Relaxed structures from a DFT study of interstitial Ti at the 90° Shockley partial in Si (Fd-3m)

They can include metastable forms and reference structures, such as a clean host or a free molecule. Learned potentials proposed many of the starting structures, and made any amorphous part.

The defect in the dipole's cell (Si576Ti, charge +1, net moment 3 μB), relaxed in r2SCAN:
577
Lattice="18.8433 -18.9121 -0.0004 21.0148 18.9121 -0.0003 0 0 15.3992" pbc="T T T"
Si 16.463 -12.99 0.041
Si 23.087 -12.999 0.048
Si 18.676 -12.211 0.039
Si 25.26 -12.166 0.042
Si 18.631 -9.854 0.001
Si 11.952 -9.814 0.028
Si 14.186 -9.028 -0.001
Si 7.475 -6.653 0.049
Si 9.705 -5.785 0.047
Si 31.721 -2.795 0.039
Si 30.865 3.491 0.028
Si 30.784 5.872 0.032
Si 33.002 6.713 0.038
Si 26.26 9.06 0.003
Si 21.787 9.846 -0.002
Si 28.499 9.861 0.03
Si 15.16 12.18 0.019
Si 21.753 12.207 0.031
Si 17.336 13.004 0.027
Si 23.968 12.993 0.042
Si 21.013 -16.157 0.095
Si 16.569 -15.348 0.076
Si 9.693 -3.37 0.069
Si 5.066 -2.752 0.104
Si 25.798 -0.569 0.137
Si 35.374 2.766 0.081
Si 8.652 2.894 0.131
Si 4.346 3.561 0.1
Si 17.239 15.357 0.068
Si 23.87 15.353 0.082
Si 19.418 16.16 0.08
Si 31.458 -0.43 0.154
Si 37.952 -0.394 0.167
Si 2.485 0.398 0.18
Si 35.696 0.408 0.204
Si 4.741 -0.397 0.255
Si 9.094 0.616 0.535
Si 27.946 -0.63 1.298
Si 11.362 0.629 1.432
Si 15.739 -0.395 1.704
Si 13.143 -3.471 1.831
Si 28.486 -2.887 1.763
Si 15.442 -2.74 1.833
Si 22.308 -0.406 1.831
Si 18 0.395 1.778
Si 24.522 0.389 1.84
Si 18.286 2.743 1.829
Si 24.981 2.717 1.85
Si 11.781 2.91 1.79
Si 27.304 3.447 1.813
Si 20.524 3.547 1.848
Si 13.994 3.6 1.811
Si 14.055 5.939 1.847
Si 21.93 -9.872 1.928
Si 15.296 -9.835 1.93
Si 28.519 -9.801 1.872
Si 17.525 -9.059 1.923
Si 24.123 -9.08 1.922
Si 30.724 -6.779 1.852
Si 17.546 -6.698 1.887
Si 24.117 -6.749 1.892
Si 26.321 -6.019 1.878
Si 13.083 -5.851 1.883
Si 19.775 -5.916 1.885
Si 32.889 -5.937 1.925
Si 26.336 -3.71 1.857
Si 19.867 -3.557 1.855
Si 22.094 -2.761 1.857
Si 27.357 5.84 1.875
Si 20.633 5.906 1.877
Si 29.611 6.633 1.948
Si 16.26 6.707 1.87
Si 22.868 6.693 1.89
Si 9.689 6.795 1.867
Si 16.279 9.052 1.9
Si 22.901 9.058 1.919
Si 11.899 9.815 1.864
Si 25.131 9.845 1.932
Si 18.476 9.854 1.913
Si 18.437 12.209 1.946
Si 17.701 -16.148 2.009
Si 19.897 -15.359 2.012
Si 13.106 -13.002 1.972
Si 19.785 -13.007 1.97
Si 15.331 -12.205 1.962
Si 21.981 -12.22 1.968
Si 10.818 -9.02 1.955
Si 10.825 -6.616 1.961
Si 6.318 -5.888 1.979
Si 32.814 -3.589 1.96
Si 6.245 -3.516 2.016
Si 34.965 -2.751 1.99
Si 8.465 -2.65 2.03
Si 31.981 2.701 2.005
Si 5.444 2.763 2.036
Si 34.205 3.54 2
Si 7.573 3.655 2.044
Si 7.512 5.986 1.974
Si 29.613 9.037 1.955
Si 25.107 12.215 1.963
Si 20.637 12.999 1.96
Si 20.532 15.355 1.998
Si 22.73 16.145 2.014
Si 1.415 -0.406 2.098
Si 34.545 -0.411 2.111
Si 39.022 0.406 2.084
Si 32.223 0.34 2.227
Si 5.809 0.416 2.205
Si 8.089 -0.313 2.394
Si 12.376 -0.303 3.428
Si 27.758 0.338 3.466
Si 14.669 0.408 3.607
Si 29.614 -6.022 3.746
Si 29.592 -3.703 3.695
Si 12.022 -2.645 3.748
Si 19.04 -0.405 3.728
Si 15.001 2.751 3.729
Si 10.78 3.757 3.741
Si 14.166 -9.05 3.85
Si 20.844 -9.066 3.848
Si 27.422 -9.072 3.808
Si 27.414 -6.758 3.798
Si 14.189 -6.669 3.814
Si 20.86 -6.71 3.816
Si 16.442 -5.907 3.807
Si 23.07 -5.916 3.811
Si 23.151 -3.563 3.787
Si 16.533 -3.543 3.768
Si 18.79 -2.758 3.777
Si 25.36 -2.776 3.763
Si 25.544 -0.414 3.76
Si 21.277 0.407 3.759
Si 28.361 2.644 3.757
Si 21.607 2.753 3.772
Si 17.223 3.54 3.758
Si 23.876 3.539 3.775
Si 17.326 5.897 3.79
Si 23.977 5.902 3.809
Si 10.784 6.062 3.78
Si 13.001 6.745 3.776
Si 19.542 6.697 3.805
Si 26.234 6.662 3.806
Si 26.26 9.047 3.846
Si 12.999 9.067 3.789
Si 19.572 9.056 3.834
Si 21.788 9.845 3.848
Si 15.19 9.854 3.82
Si 15.15 12.195 3.846
Si 21.013 -16.16 3.944
Si 16.563 -15.352 3.926
Si 16.46 -12.993 3.892
Si 23.085 -13.003 3.899
Si 18.674 -12.211 3.889
Si 25.258 -12.172 3.895
Si 18.632 -9.852 3.853
Si 11.927 -9.85 3.879
Si 25.222 -9.841 3.85
Si 7.475 -6.656 3.898
Si 9.704 -5.786 3.897
Si 9.694 -3.371 3.919
Si 31.734 -2.864 3.912
Si 35.366 2.761 3.931
Si 30.713 3.374 3.893
Si 30.714 5.793 3.887
Si 32.949 6.662 3.89
Si 28.496 9.857 3.878
Si 21.754 12.205 3.88
Si 17.332 13.006 3.87
Si 23.969 12.992 3.893
Si 17.227 15.359 3.909
Si 23.871 15.352 3.931
Si 19.408 16.158 3.923
Si 5.067 -2.753 3.953
Si 37.917 -0.399 3.99
Si 2.486 0.396 4.028
Si 35.642 0.397 4.019
Si 8.655 2.894 3.981
Si 4.346 3.558 3.951
Si 4.743 -0.398 4.104
Si 31.249 -0.587 4.249
Si 9.098 0.616 4.385
Si 28.988 -0.628 5.18
Si 11.366 0.629 5.284
Si 28.611 -2.9 5.624
Si 15.732 -0.395 5.567
Si 17.988 0.397 5.648
Si 11.782 2.911 5.642
Si 28.522 -9.809 5.727
Si 30.717 -6.765 5.684
Si 17.546 -6.698 5.738
Si 24.15 -6.711 5.735
Si 13.08 -5.854 5.734
Si 19.776 -5.912 5.736
Si 26.354 -5.941 5.712
Si 19.872 -3.554 5.707
Si 26.403 -3.604 5.679
Si 13.141 -3.473 5.683
Si 22.101 -2.751 5.709
Si 15.438 -2.741 5.687
Si 22.334 -0.399 5.686
Si 24.562 0.409 5.693
Si 18.286 2.744 5.684
Si 24.955 2.746 5.709
Si 20.525 3.547 5.702
Si 27.257 3.487 5.692
Si 13.996 3.599 5.662
Si 14.056 5.938 5.696
Si 20.634 5.906 5.729
Si 27.336 5.864 5.737
Si 16.261 6.709 5.716
Si 22.869 6.692 5.74
Si 9.691 6.789 5.719
Si 16.278 9.056 5.741
Si 11.895 9.825 5.705
Si 13.095 -13.015 5.817
Si 19.79 -13.001 5.819
Si 15.322 -12.21 5.809
Si 21.987 -12.209 5.817
Si 21.943 -9.856 5.777
Si 15.291 -9.841 5.778
Si 17.522 -9.061 5.773
Si 24.138 -9.053 5.769
Si 10.813 -9.024 5.805
Si 10.823 -6.62 5.81
Si 32.901 -5.972 5.782
Si 6.317 -5.89 5.828
Si 32.834 -3.641 5.822
Si 34.971 -2.759 5.841
Si 31.959 2.665 5.839
Si 34.184 3.527 5.84
Si 7.513 5.984 5.824
Si 29.595 6.63 5.801
Si 29.61 9.034 5.804
Si 22.901 9.055 5.769
Si 25.134 9.835 5.779
Si 18.477 9.853 5.761
Si 18.436 12.208 5.79
Si 25.108 12.208 5.811
Si 20.636 12.997 5.807
Si 20.53 15.354 5.842
Si 17.702 -16.147 5.854
Si 19.899 -15.356 5.859
Si 6.245 -3.518 5.865
Si 8.465 -2.652 5.879
Si 1.403 -0.408 5.935
Si 39.004 0.402 5.911
Si 5.446 2.761 5.885
Si 7.574 3.654 5.893
Si 22.729 16.144 5.859
Si 34.598 -0.413 5.978
Si 32.31 0.319 6.107
Si 5.815 0.416 6.051
Si 8.092 -0.314 6.241
Si 28.027 0.319 7.221
Si 12.375 -0.303 7.285
Si 25.744 -0.408 7.516
Si 14.669 0.409 7.469
Si 27.418 -6.735 7.636
Si 29.633 -6.048 7.612
Si 29.639 -3.741 7.567
Si 16.539 -3.541 7.619
Si 23.188 -3.543 7.625
Si 18.798 -2.755 7.628
Si 25.409 -2.751 7.601
Si 12.02 -2.645 7.599
Si 19.063 -0.403 7.586
Si 21.312 0.406 7.619
Si 28.406 2.65 7.587
Si 15.002 2.753 7.583
Si 21.606 2.755 7.631
Si 17.226 3.543 7.612
Si 23.867 3.548 7.638
Si 10.778 3.755 7.593
Si 17.326 5.901 7.642
Si 10.784 6.059 7.632
Si 12.999 6.748 7.622
Si 12.997 9.07 7.632
Si 16.463 -12.989 7.737
Si 23.089 -12.999 7.746
Si 18.677 -12.205 7.736
Si 25.26 -12.166 7.742
Si 11.931 -9.846 7.727
Si 18.638 -9.846 7.701
Si 25.226 -9.833 7.697
Si 20.852 -9.056 7.696
Si 27.421 -9.056 7.651
Si 14.169 -9.047 7.699
Si 7.473 -6.656 7.748
Si 14.192 -6.667 7.663
Si 20.876 -6.699 7.662
Si 16.445 -5.904 7.657
Si 23.09 -5.899 7.656
Si 9.703 -5.787 7.746
Si 30.737 3.385 7.736
Si 30.725 5.799 7.731
Si 23.973 5.908 7.668
Si 19.544 6.695 7.658
Si 26.229 6.669 7.672
Si 32.956 6.668 7.737
Si 19.572 9.054 7.684
Si 26.258 9.051 7.705
Si 15.197 9.837 7.671
Si 21.789 9.84 7.7
Si 28.495 9.858 7.728
Si 15.164 12.169 7.7
Si 21.753 12.202 7.728
Si 17.338 13 7.719
Si 23.969 12.987 7.74
Si 21.017 -16.157 7.789
Si 16.566 -15.349 7.77
Si 9.692 -3.372 7.769
Si 31.776 -2.895 7.774
Si 5.066 -2.754 7.8
Si 37.948 -0.397 7.845
Si 35.369 2.76 7.771
Si 8.652 2.893 7.831
Si 4.349 3.562 7.798
Si 23.87 15.349 7.777
Si 17.24 15.352 7.756
Si 19.418 16.157 7.771
Si 4.744 -0.398 7.945
Si 2.491 0.397 7.862
Si 35.689 0.401 7.875
Si 31.352 -0.61 8.116
Si 9.091 0.615 8.236
Si 29.095 -0.629 9.042
Si 11.357 0.629 9.134
Si 15.748 -0.394 9.422
Si 30.734 -6.787 9.545
Si 26.43 -3.588 9.527
Si 13.142 -3.471 9.532
Si 28.645 -2.896 9.478
Si 15.441 -2.739 9.536
Si 22.134 -2.744 9.549
Si 22.446 -0.398 9.515
Si 18.015 0.395 9.507
Si 24.721 0.401 9.492
Si 18.291 2.745 9.539
Si 24.991 2.744 9.55
Si 11.78 2.909 9.492
Si 27.289 3.464 9.535
Si 13.992 3.605 9.512
Si 14.052 5.946 9.547
Si 15.299 -9.834 9.626
Si 21.949 -9.849 9.624
Si 28.52 -9.8 9.572
Si 17.53 -9.054 9.62
Si 24.145 -9.045 9.617
Si 17.557 -6.691 9.585
Si 24.162 -6.701 9.582
Si 32.919 -5.994 9.633
Si 13.082 -5.851 9.583
Si 19.79 -5.904 9.583
Si 26.366 -5.928 9.56
Si 19.895 -3.545 9.551
Si 20.531 3.543 9.562
Si 27.356 5.849 9.587
Si 20.635 5.903 9.585
Si 29.608 6.634 9.647
Si 16.259 6.71 9.569
Si 22.872 6.686 9.602
Si 9.688 6.795 9.567
Si 16.278 9.055 9.599
Si 22.901 9.052 9.627
Si 11.902 9.81 9.56
Si 25.132 9.838 9.634
Si 18.477 9.852 9.611
Si 18.439 12.205 9.641
Si 17.713 -16.142 9.697
Si 19.907 -15.35 9.705
Si 13.107 -13.007 9.663
Si 19.796 -12.995 9.665
Si 15.332 -12.203 9.656
Si 21.992 -12.203 9.664
Si 10.817 -9.021 9.653
Si 10.825 -6.617 9.659
Si 6.315 -5.888 9.677
Si 32.874 -3.668 9.675
Si 6.242 -3.517 9.715
Si 34.998 -2.764 9.693
Si 8.462 -2.651 9.729
Si 39.052 0.412 9.749
Si 31.986 2.672 9.681
Si 5.443 2.762 9.734
Si 34.205 3.536 9.685
Si 7.571 3.655 9.743
Si 7.511 5.986 9.673
Si 29.613 9.038 9.652
Si 25.105 12.211 9.665
Si 20.639 12.996 9.656
Si 20.535 15.351 9.691
Si 22.733 16.144 9.707
Si 1.432 -0.405 9.778
Si 34.656 -0.412 9.829
Si 5.803 0.415 9.902
Si 32.383 0.331 9.953
Si 8.084 -0.314 10.092
Si 12.369 -0.303 11.128
Si 28.152 0.278 11.091
Si 14.659 0.411 11.307
Si 29.662 -3.748 11.417
Si 12.019 -2.644 11.447
Si 19.119 -0.406 11.434
Si 25.824 -0.432 11.389
Si 28.47 2.673 11.443
Si 14.997 2.755 11.429
Si 10.777 3.758 11.441
Si 18.644 -9.841 11.549
Si 25.227 -9.832 11.546
Si 20.858 -9.053 11.545
Si 27.422 -9.052 11.501
Si 14.177 -9.039 11.546
Si 14.198 -6.66 11.511
Si 20.882 -6.696 11.51
Si 27.423 -6.73 11.487
Si 29.642 -6.053 11.462
Si 16.451 -5.899 11.503
Si 23.097 -5.899 11.505
Si 16.546 -3.536 11.464
Si 23.197 -3.544 11.473
Si 18.809 -2.753 11.47
Si 25.423 -2.762 11.461
Si 21.405 0.395 11.461
Si 21.633 2.749 11.485
Si 17.22 3.545 11.46
Si 23.904 3.515 11.492
Si 17.323 5.902 11.492
Si 23.986 5.887 11.526
Si 10.782 6.063 11.479
Si 19.539 6.7 11.507
Si 26.238 6.66 11.514
Si 12.998 6.75 11.478
Si 12.997 9.073 11.494
Si 19.57 9.058 11.536
Si 15.196 9.841 11.53
Si 21.786 9.846 11.55
Si 21.013 -16.157 11.642
Si 16.587 -15.338 11.616
Si 16.475 -12.98 11.585
Si 23.088 -12.998 11.596
Si 18.687 -12.199 11.585
Si 25.26 -12.165 11.592
Si 11.939 -9.835 11.575
Si 7.473 -6.653 11.597
Si 9.703 -5.785 11.595
Si 9.691 -3.37 11.618
Si 31.81 -2.917 11.609
Si 35.398 2.773 11.613
Si 30.786 3.409 11.586
Si 4.346 3.562 11.649
Si 30.745 5.818 11.575
Si 32.974 6.682 11.585
Si 26.263 9.048 11.555
Si 28.498 9.861 11.576
Si 15.165 12.175 11.567
Si 21.752 12.207 11.581
Si 17.343 12.995 11.572
Si 23.967 12.993 11.592
Si 17.249 15.344 11.612
Si 23.869 15.354 11.63
Si 19.426 16.156 11.622
Si 5.064 -2.752 11.652
Si 38.007 -0.392 11.675
Si 2.482 0.397 11.725
Si 35.784 0.422 11.69
Si 8.651 2.894 11.681
Si 4.738 -0.397 11.803
Si 31.462 -0.622 11.931
Si 9.089 0.616 12.085
Si 29.271 -0.706 12.896
Si 11.357 0.629 12.983
Si 28.648 -2.918 13.326
Si 15.74 -0.393 13.251
Si 18.003 0.397 13.323
Si 11.778 2.91 13.341
Si 28.521 -9.8 13.421
Si 30.725 -6.764 13.414
Si 17.555 -6.69 13.433
Si 24.16 -6.704 13.435
Si 19.787 -5.91 13.431
Si 26.367 -5.928 13.413
Si 13.086 -5.848 13.431
Si 19.882 -3.551 13.398
Si 26.421 -3.587 13.394
Si 13.144 -3.469 13.379
Si 22.125 -2.775 13.401
Si 15.443 -2.738 13.38
Si 22.463 -0.433 13.411
Si 24.775 0.344 13.446
Ti 27.25 1.017 13.443
Si 18.289 2.746 13.379
Si 25.007 2.734 13.435
Si 20.529 3.548 13.399
Si 27.369 3.538 13.415
Si 13.991 3.601 13.361
Si 14.053 5.94 13.397
Si 20.634 5.907 13.427
Si 16.258 6.71 13.421
Si 22.869 6.691 13.442
Si 9.689 6.796 13.416
Si 11.898 9.826 13.419
Si 13.126 -12.984 13.512
Si 19.792 -12.998 13.518
Si 15.347 -12.191 13.505
Si 21.99 -12.205 13.515
Si 21.947 -9.852 13.475
Si 15.305 -9.824 13.475
Si 17.534 -9.051 13.469
Si 10.826 -9.011 13.502
Si 24.144 -9.047 13.467
Si 10.828 -6.61 13.508
Si 32.911 -5.971 13.498
Si 6.317 -5.888 13.528
Si 34.995 -2.767 13.54
Si 32.042 2.708 13.514
Si 34.245 3.563 13.53
Si 27.373 5.908 13.455
Si 7.512 5.987 13.523
Si 29.64 6.655 13.498
Si 16.278 9.054 13.453
Si 22.901 9.056 13.47
Si 29.62 9.054 13.501
Si 25.132 9.841 13.48
Si 18.476 9.854 13.464
Si 18.438 12.208 13.498
Si 25.106 12.213 13.512
Si 20.637 13 13.51
Si 20.534 15.357 13.548
Si 17.705 -16.143 13.556
Si 19.902 -15.353 13.56
Si 32.85 -3.638 13.554
Si 6.242 -3.516 13.565
Si 8.463 -2.65 13.579
Si 1.414 -0.404 13.647
Si 34.78 -0.403 13.624
Si 39.022 0.408 13.63
Si 5.443 2.763 13.585
Si 7.572 3.656 13.593
Si 22.731 16.148 13.563
Si 32.582 0.387 13.691
Si 5.806 0.416 13.754
Si 8.085 -0.314 13.943
Si 12.374 -0.303 14.976
Si 29.27 0.364 15.089
Si 14.667 0.409 15.153
Si 27.423 -9.054 15.348
Si 27.418 -6.734 15.341
Si 29.629 -6.017 15.333
Si 29.608 -3.7 15.303
Si 23.133 -3.598 15.336
Si 16.543 -3.536 15.312
Si 25.34 -2.857 15.332
Si 18.802 -2.755 15.319
Si 12.022 -2.644 15.296
Si 19.067 -0.405 15.252
Si 21.32 0.407 15.285
Si 28.614 2.705 15.33
Si 15 2.753 15.277
Si 21.614 2.756 15.321
Si 17.223 3.542 15.306
Si 23.881 3.535 15.346
Si 10.777 3.758 15.291
Si 17.325 5.899 15.34
Si 10.782 6.062 15.329
Si 12.999 6.746 15.326
Si 12.998 9.068 15.341
Si 25.226 -9.832 15.397
Si 20.843 -9.073 15.396
Si 14.201 -6.653 15.361
Si 20.856 -6.721 15.362
Si 16.452 -5.897 15.353
Si 23.066 -5.941 15.359
Si 23.978 5.902 15.361
Si 19.541 6.698 15.355
Si 26.228 6.678 15.38
Si 19.571 9.057 15.385
Si 15.194 9.844 15.381
